Y<sub>6</sub>Bi<sub>17</sub>VO<sub>36</sub> (120) surface (P1) by DFT (r2SCAN) → surface energy γ 0.45 J m⁻²
ZnNiGeO<sub>4</sub> (001) surface (P4<sub>1</sub>22) by r2SCAN+U (remark: may be polar) → surface energy γ 1.70 J m⁻²
Ru<sub>5</sub>Ir<sub>7</sub> (11-2) surface (Cm) by DFT (r2SCAN) → surface energy γ 3.10 J m⁻²
AgZn<sub>2</sub>InTe<sub>4</sub> (102) surface (I-4) by r2SCAN+rVV10 (remark: may be polar) → surface energy γ 0.51 J m⁻²
Ti<sub>2</sub>GaC MAX phase (0001) surface by DFT (r2SCAN) → surface energy γ 2.27 J m⁻²
Tl<sub>2</sub>CdBr<sub>2</sub>Cl<sub>2</sub> (110) surface (I4/mmm) by r2SCAN+rVV10 (remark: may be polar) → surface energy γ 0.54 J m⁻²
NaPt<sub>2</sub>Zn<sub>4</sub> (101) surface (P4<sub>2</sub>/mnm) by DFT (r2SCAN) → surface energy γ 0.94 J m⁻²
AgCuHgSnTe<sub>4</sub> (114) surface (I-4) by DFT (r2SCAN) → surface energy γ 0.34 J m⁻²
Zn<sub>16</sub>Si<sub>7</sub>CO<sub>32</sub> (22-1) surface (Cm) by DFT (r2SCAN) → surface energy γ 0.88 J m⁻²
Ta<sub>4</sub>GeB (101) surface (P4/nbm) by DFT (r2SCAN) → surface energy γ 2.76 J m⁻²
Rb<sub>6</sub>PdSi<sub>2</sub> (10-17) surface (R-3m) by DFT (r2SCAN) → surface energy γ 0.18 J m⁻²
cubic perovskite SrCoO<sub>3</sub> (221) surface (Pm-3m) by DFT (r2SCAN) → surface energy γ 1.01 J m⁻²
Zr<sub>6</sub>CuO (1-11) surface (P-1) by r2SCAN+rVV10 → surface energy γ 1.95 J m⁻²
Zr<sub>3</sub>Zn (101) surface (I4/mmm) by DFT (PBEsol) → surface energy γ 1.90 J m⁻²
CrTi<sub>2</sub>O<sub>6</sub> (0001) surface (P-31m) by DFT (PBEsol) → surface energy γ 0.57 J m⁻²
Ba<sub>2</sub>SnTe<sub>3</sub> (110) surface (C2/c) by r2SCAN+rVV10 → surface energy γ 0.35 J m⁻²
YRh<sub>2</sub>Ge<sub>2</sub> (104) surface (I4/mmm) by DFT (r2SCAN) → surface energy γ 1.38 J m⁻²
Ni<sub>2</sub>TiSi (10-13) surface (P6<sub>3</sub>/mmc), spin polarisation off by DFT (r2SCAN) → surface energy γ 2.40 J m⁻²
SiAs4S8 (F-43m), (320) surface by r2SCAN+rVV10 → surface energy γ 0.27 J m⁻²
Mo<sub>2</sub>Pd<sub>3</sub> (40-1) surface (C2/m) by DFT (r2SCAN) → surface energy γ 1.94 J m⁻²
CdTi<sub>4</sub>N<sub>3</sub> (10-10) surface (P6<sub>3</sub>/mmc) by DFT (r2SCAN) → surface energy γ 1.87 J m⁻²
CaSc2Au3 (P4/mmm), (103) surface by DFT (r2SCAN) → surface energy γ 1.08 J m⁻²
TlBrF (010) surface (Pm) by r2SCAN+rVV10 (remark: may be polar) → surface energy γ 0.47 J m⁻²
NdInO<sub>3</sub> perovskite (120) surface by DFT (r2SCAN) → surface energy γ 1.42 J m⁻²
LaNi<sub>4</sub>Zn<sub>8</sub> (101) surface (I4/mmm), spin polarisation off by DFT (r2SCAN) → surface energy γ 1.32 J m⁻²
NbW<sub>7</sub> (321) surface (Im-3m) by DFT (r2SCAN) → surface energy γ 3.71 J m⁻²
PrPdIn<sub>5</sub> (112) surface (P4/mmm) by DFT (r2SCAN) → surface energy γ 0.72 J m⁻²
Cd2Zn2Te3Se (C2), (101) surface by r2SCAN+rVV10 → surface energy γ 0.42 J m⁻²
Mo3Al2C (P4132), (310) surface by DFT (r2SCAN) → surface energy γ 2.38 J m⁻²
murdochite-type Mg<sub>6</sub>MnO<sub>8</sub> (210) surface by r2SCAN+U+rVV10 → surface energy γ 2.06 J m⁻²
In<sub>2</sub>AlN<sub>3</sub> (010) surface (Cmc2<sub>1</sub>) by r2SCAN+rVV10 → surface energy γ 1.92 J m⁻²
BaGe<sub>3</sub>SiO<sub>9</sub> (10-12) surface (P-6c2) by DFT (r2SCAN) → surface energy γ 1.02 J m⁻²